Formula & Case & Theory & Remark & Result \\
\hline
unsupported 6-cation-layer HfO$_{2}$ (100) slab cleaved from the antipolar Pbca phase & indexed with a = 10.0 Å, b = 5.2 Å, c = 5.0 Å, coverage of 1 NH$_{3}$ per 26 Å² on each surface & r2SCAN on r2SCAN+rVV10 geometries & not checked against measurements; the bare film is only metastable & energy change from the bare film (per NH3 taken up, negative if favorable) -1.592 eV \\
a free-standing (001) film of 6 cation layers cut from polar orthorhombic (Pca21) Hf0.5Zr0.5O2 & polar axis c, Hf and Zr in alternate planes, at +1.5% biaxial strain, with 1 × (OH⁻ added on the positive face and H⁺ added on the negative face) per 27 Å² cell & r2SCAN on r2SCAN+rVV10 geometries & not checked against measurements; rough, as the bare film leaves this phase & energy change from the bare film (per pair of charges put on the faces, taking up H2O, negative if favorable) -0.930 eV \\
slab model of the orthorhombic Pca21 ZrO$_{2}$ (101) surface (free-standing, 8 cation layers) & P along [001], double-sided H$_{2}$O adsorption (3 per face) with 1 H⁺ removed at P+ and re-adsorbed at P−, all per 37 Å² cell & LDA on r2SCAN+rVV10 geometries & not checked against measurements; the bare film is only metastable & energy change from the bare film (per cell, taking up H2O, negative if favorable) -11.395 eV \\